Computed values

Q: What does rev-vdW-DF2 give for the band of the bend of OH bonded to Hf and Si (one mode per cell) at the reacting site before the step O-H* + O-HfI3* → (O)2HfI2* + HI (earlier: HfI4 binds at O-H and loses I as HI) on a-SiO₂ terminated by OH at an areal density of 4.1 nm⁻² (1.5 nm² surface cell) (remark: not checked against measurements; one small patch, and a learned potential made the glass)?
A: The integrated IR absorption intensity per cell, polarised along the surface normal is 34 km/mol.

Q: What does GGA-PBEsol give for the band of the Ge-Cl stretch of Cl bonded to Ge (one mode per cell) at the reacting site after the step SiHCl3(g) → SiHCl2* + Cl* (at two bonded surface atoms (bare Ge and bare Ge)) on otherwise H-covered Si(110) (1.3 nm² cell) (remark: not checked against measurements; the product may have lower forms; rough, from few k-points)?
A: The I_IR per cell (in-plane, x + y) is 47 km/mol.